DFT results

In2S3 [Fddd], neutral In vacancy (site 1 of 2), 40-atom cell by HSE -> theoretical gap between filled and empty levels 0.716 eV, net spin moment of the cell 3 μB, largest spin moment on one atom 0.604 μB
Cs2K2OsO4 [C2/m] by HSE -> theoretical gap between filled and empty levels 1.979 eV, largest spin moment on one atom 1.001 μB
scheelite-type yttrium orthovanadate [No. 88], $\mathrm{Pt_{V}}$ defect, substituted fraction x = 1/4 by DD-r2SCANH -> theoretical gap between filled and empty levels 1.887 eV, net spin moment of the cell 1 μB, largest spin moment on one atom 0.431 μB
W2O3I4 [P-1], Te substituting for I (site 3 of 3), 1 in 16 by HSE (remark: doubtful: the moment doesn't fit the electron count, so bands are partly filled on this k-mesh) -> theoretical gap between filled and empty levels 0.000 eV, net spin moment of the cell 2 μB, largest spin moment on one atom 0.276 μB
zinc-blende InP [F-43m], Ir substituting for In, 1 in 16 by GGA-PBEsol (remark: doubtful: the moment doesn't fit the electron count, so bands are partly filled on this k-mesh) -> theoretical gap between filled and empty levels 0.000 eV
TeAsI [No. 12], $\mathrm{Se_{As}}$ defect, substituted fraction x = 1/12 by HSE06+D3(BJ) -> theoretical gap between filled and empty levels 0.000 eV
NaBa$_4$B$_3$N$_6$ [No. 229], $\mathrm{N_{i}}$[0] defect, 28-atom supercell by GW (G0W0 from r2SCAN) -> theoretical gap between filled and empty levels 2.356 eV
In8P3As4Sb [R3m], neutral P vacancy (site 1 of 3), 48-atom cell by HISS -> theoretical gap between filled and empty levels 0.000 eV
NaTlO [No. 59], $\mathrm{Mn_{Tl}}$ defect, substituted fraction x = 1/8 by GGA-PBEsol -> theoretical gap between filled and empty levels 0.000 eV
ZrPt4S5Se5 [Cm], Bi substituting for Se (site 2 of 5), 20% Bi by HSE06+D3(BJ) -> theoretical gap between filled and empty levels 0.000 eV
ScHfTaO6 [P42nm], neutral Sc vacancy, 36-atom cell by DD-RSH-CAM -> theoretical gap between filled and empty levels 0.000 eV, net spin moment of the cell 3 μB, largest spin moment on one atom 0.553 μB
beta-yttrium pyrosilicate [No. 12], $\mathrm{Pd_{Y}}$ defect, substituted fraction x = 1/6 by evGW0@r2SCAN -> theoretical gap between filled and empty levels 3.435 eV